Computed values

compound  system  functional  quadrupole coupling eQVzz/h of ⁶⁷Zn [MHz]  net spin on the atom (in its Voronoi cell) [electrons]
B4 ZnO  F(O)–N(O), charge +1, spin 1/2, about Cs symmetry, nucleus: Zn with 1 N at 1.94 Å and 3 O at 1.98 to 1.99 Å, 1.94 Å from the atom with the most spin  DD-PBE0 on HSE06 geometries  -13.9  0.012